Simulation summary

the gas-phase reaction HiPr-amd → CH3CH(CH3)NHC(CH3)NCHCH3 + CH3 (HiPr-amd: N,N'-diisopropylacetamidine) was studied in CCSD(T)//PBE0-D3(BJ) (remark: not checked against measurements), where its ΔHr(T = 298 K) equals 318.6 kJ mol⁻¹.
aqueous Ge-H bond breaking on germanium (GeH(GeH3)2-H cluster) with NH3 as the etching species (direct reaction in 1 M etchant without forming an adduct, 3 extra explicit solvent waters) was studied in B3LYP-D4/C-PCM (remark: this method missed its lab check; ωB97M-V's barriers for Ge and SiGe are far above those from measured etch rates), where its Gibbs free energy increase at 25 °C between the two points that define the ωB97M-V barrier equals 168.5 kJ mol⁻¹.
Within DD-RSH-CAM, a boron atom occupying a silicon lattice site (B_Si) in FeSi-type ruthenium monosilicide (remark: this method missed its lab check) is found to have a most positive stable charge state of 0.00 e and a lowest stable charge state of -1 e.
(Mg, Ta)-codoped w-GaN with Mg on 8.33% and Ta on 4.17% of cation sites (stress-free, Ga42Mg4Ta2N48 SQS supercell, one configuration) was studied in r2SCAN+rVV10 (remark: the same calculation in HSE06 missed its lab check), where its theoretical band gap (counting any defect levels) equals 2.30 eV.
Within r2SCAN+rVV10, W adatom on W(110), ε_biax = −1.5% is found to have a shortest distance to an W atom at the transition state of the lowest-barrier hop of 2.39 Å, a hTS of the easiest hop (zero at the clean surface's outermost atom) of 1.89 Å, a Bader charge at the transition state of the lowest-barrier hop of -0.14 e and an adatom spin moment magnitude (Hirshfeld) at the lowest-barrier hopping saddle point of 0.00 μ_B.
Within r2SCAN+rVV10//rev-vdW-DF2, H2O* + O* → 2 OH* on the Si-terminated CoSi2(111) surface (remark: the same calculation in rev-vdW-DF2 missed its lab check; no saddle, as the path falls straight to the products; the top lies below the separated reactants or products) is found to have a barrier along the proposed path, relative to the separately adsorbed reactants of -0.25 eV.
Within r2SCAN meta-GGA, an O atom (bonded to 3 In at 2.06 to 2.08 Å) in a-InGaZnO (In:Ga:Zn = 3:1:1) (undefected host, quenched structure no. 4) (remark: such values missed their lab check; a learned potential made the glass) is found to have a ¹⁷O quadrupole coupling C_Q (eQV_zz/h) of 5.33 MHz and a quadrupolar asymmetry of 0.52.
The reaction C2H4(g) → C2H4* (addition to dangling bonds; one C atom bonds to each site) at neighbouring atoms of two dimers in one row (bare Si and bare Si) on bare Si(001)-2×1 surface (surface supercell of 2.36 nm²) was studied in HSE06-D3(BJ)//r2SCAN+rVV10 (remark: not checked against measurements), where its adsorption energy before reaction (negative if bound) equals -0.86 eV.
Within HSE06+D3(BJ)//r2SCAN+rVV10, a single Ru adatom on clean InP(110) (remark: the same calculation in r2SCAN+rVV10 missed its lab check on metal adatoms; the adatom is metastable, as it's lower once it enters or rearranges the surface; it lies within the top layers, so is no ordinary adatom) is found to have an adatom adsorption energy E_ads (gas-phase atom as zero, negative if bound) of -3.459 eV.
A tin atom occupying a phosphorus lattice site (Sn_P) in c-boron phosphide (q = -1, defect density 1×10²⁰ cm⁻³, without phonon-carrier scattering) was studied in r2SCAN + T-matrix and Boltzmann transport (remark: this method missed its lab check on dopants that give free carriers), where its lattice thermal conductivity at 300 K with defect scattering from the mass difference only equals 150 W/m·K and its lattice thermal conductivity at 300 K with defect scattering from force-constant changes only equals 362 W/m·K.
Within r2SCAN-D4/SMD//B3LYP-D4, the combined attack of H3PO4 and H3O⁺ on B(OH)2–OSi(OH)3 with B–O bond rupture in water (molecular model of borosilicate glass) (3 more waters included explicitly, 1 mol dm⁻³ etchant with its components already associated, proceeds associatively) (remark: this method missed its lab check) is found to have an overall free-energy barrier ΔG‡ (25 °C, largest climb from the reactants or any earlier minimum) of 47.8 kJ mol⁻¹ and a log10 of the Eyring rate constant per bond (s⁻¹) at 25 °C and 1 M preassociated etchant of 4.4.
Within ωB97M-V//ωB97X-D3(BJ), the gas-phase dissociation SnH2(vinyl)⁻ → SnH(vinyl)⁻ + H (remark: not checked against measurements) is found to have a dissociation energy at 0 K of 2.74 eV.
An In atom (bonded to 6 O; 2.45 Å from the defect) at interstitial H (charge -1; as a hydroxyl; nearest metals Zn at 2.2 Å, In at 2.5 Å, In at 2.7 Å, Ga at 3.3 Å and Ga at 3.3 Å) in a-InGaZnO (In:Ga:Zn = 3:1:2) was studied in r2SCAN meta-GGA (remark: such values missed their lab check, which had only other elements; a learned potential made the glass; the structure isn't a minimum in HSE06; it may ionize in a larger cell; metals trap two of the electrons, and in HSE06 such forms are almost never as stable as charge +1; includes a lasting rearrangement of the glass), where its C_Q(¹¹⁵In) equals 294 MHz and its quadrupolar asymmetry equals 0.20.
Within rev-vdW-DF2//r2SCAN+rVV10, the reaction HCl(g) → Cl(surface) + 1/2 H2(g) on Cu(110) surface carrying 1.4 adsorbed chlorine atoms per nm², with no termination before adsorption (cell area 0.72 nm²) (remark: r2SCAN+rVV10 missed its lab check) is found to have a mean ΔE_rxn from zero up to this coverage of -1.32 eV.
the reaction MoCp(CO)2(NO)* → MoCp(CO)2* + NO* on Mo(110) precovered with 4.6 H per nm² (A = 1.75 nm²) was studied in harmonic transition-state theory on RPBE//rev-vdW-DF2 (remark: only an estimate, as no saddle converged; may be too fast, as any rise to the separated fragments isn't counted), where its base-10 logarithm of the forward reaction rate constant in s⁻¹ at 200 °C equals 6.1, its base-10 logarithm of the forward reaction rate constant in s⁻¹ at 300 °C equals 7.4, its base-10 logarithm of the forward reaction rate constant in s⁻¹ at 400 °C equals 8.2 and its log10 of the probability of reaction per impinging gas molecule at 300 °C, provided the layer does not block it equals 0.0.
an O vacancy in amorphous Ga-Zn oxide (Ga:Zn = 5:1) (174-atom sample no. 1, Fermi level at the conduction band minimum, against ½O2) was studied in DD-PBE0 (remark: a learned potential made the glass; not checked against measurements; corrected for the glass's own relaxation), where its defect formation energy at the lowest-energy site, q = +2 equals 4.36 eV.
A hafnium atom occupying a gallium lattice site (Hf_Ga) in gallium nitride (direction-averaged, q = +1, n_def = 1e20 cm⁻³, carrier-phonon scattering not included) was studied in PBEsol (partly with r2SCAN force constants) + T-matrix and Boltzmann transport (remark: the same calculation in r2SCAN missed its lab check on dopants that give free carriers; the defect's scattering is probably a little low; from a small supercell, whose images affect the defect strongly), where its lattice thermal conductivity at 300 K with defect scattering from force-constant changes only equals 164 W/m·K.
Within PBE0-D3(BJ) on r2SCAN+rVV10 geometries, the reaction Hf-O + H2O → Hf-OH + H-O of one molecule with one Hf-O bond in amorphous HfSiO4 (at one 1.87 Å bond picked for a low product, with the attacked Hf bonded to 6 O, and the leaving O to 2 Hf at an angle of 149° to the bond) (remark: a learned potential made the glass) is found to have a theoretical zone-centre energy gap of the cell prior to the molecule's arrival of 6.71 eV.
Within r2SCAN+rVV10//rev-vdW-DF2, an adlayer of atomic F on Al/Rh-terminated RhAl(110) (1.01 nm² cell) (remark: not checked against measurements; the surface itself rearranges; at best metastable in rev-vdW-DF2; may be far too high, as forms that rebuild the surface were set aside) is found to have an adsorbate formation energy averaged over the layer, 13.8 nm⁻², with the chemical potential set by F2(g) of -3.73 eV and an adsorbate formation energy averaged over the layer, 15.8 nm⁻², with the chemical potential set by F2(g) of -3.65 eV.
Within rev-vdW-DF2, atomic Co adsorbed on Co(0001) is found to have a shortest Co_ads–Co_surf distance of 2.24 Å.
(benzene)(1,3-cyclohexadiene)ruthenium adsorbed on methylated amorphous SiO2 with 2.8 × 10¹⁴ Si-CH3/cm² and 1.4 × 10¹⁴ OH/cm² (SiOCH model) (supercell area of 1.45 nm²) was studied in transition-state theory on rev-vdW-DF2//r2SCAN+rVV10 (remark: not checked against measurements; one patch of a glass that a learned potential made; the slab may have a lower form), where its Arrhenius parameter Ea of molecular desorption at 250 °C equals 0.57 eV, its log10 k_des (k_des in s⁻¹) for desorption of the intact molecule at 150 °C equals 11.3 and its log10 k_des (k_des in s⁻¹) for desorption of the intact molecule at 250 °C equals 12.6.
Within HSE06+rVV10 on r2SCAN+rVV10 geometries, single Sn atom on freestanding pristine monolayer MoTe2 in the 1H phase (remark: the same calculation in r2SCAN+rVV10 missed its lab check; the top is a crossing of two electronic states) is found to have a transition-state energy for penetration relative to the free atom of 0.79 eV.
Within PBEsol on r2SCAN+rVV10 geometries, an La_Hf–V_O pair at the 180° domain wall lying in the (100) plane of the polar o-phase (Pca2₁) of HfO2 (with the tetragonal pattern reversed and the polar layers in register, charge +1, defect at (0, 0, 0) and (-0.25, -0.25, -0.25) of the non-polar parent's cell, 3-fold O site, one defect per 51 Å² of wall) (remark: not checked against measurements; the defect changes its form as the wall passes; uncorrected for its images' field, which can attract the wall) is found to have an absolute energy difference between the two domains of 1.433 eV.
A nitrogen vacancy neighboring a germanium atom occupying a silicon lattice site (V_N–Ge_Si) in beta-silicon nitride (charge 0, spin 1/2, on the N site with 3 Si at a mean 1.73 Å, about Cs symmetry, nucleus: Si with 3 N at 1.71 to 1.73 Å, 3.25 Å from the atom with the most spin) was studied in HSE06 hybrid DFT (remark: the isotropic part lacks core polarization), where its ²⁹Si HFC Axx (principal value of smallest magnitude) equals -351 MHz, its ²⁹Si A-tensor principal component of second-largest magnitude equals -353 MHz and its silicon-29 hyperfine interaction along the principal axis of strongest coupling equals -437 MHz.